According to PBEsol, In 2-mer on clean Si(100) reconstructed p(2×2) with buckled dimers (lowest form found, unreacted with the surface) (remark: the same calculation in r2SCAN+rVV10 missed its lab check) has a binding energy per atom against isolated adatoms (positive if bound) of 0.01 eV, an energy to detach one atom as an isolated adatom of 0.02 eV and a binding energy per atom against free atoms (positive if bound) of 2.89 eV.